At the HSE06 level, a (110) slab of half-Heusler ScNiSb (t$_{film}$ = 6.4 Å) (remark: doubtful: the run may have ended in a false, metastable or unconverged electronic or spin state) shows an ionization potential of 3.98 eV.